Calculated properties

Formula, Symmetry, Functional, Net magnetic moment [μB/atom]
cubic Ba2LuAsO6, "Fm-3m, No. 225", HSE06, 0.00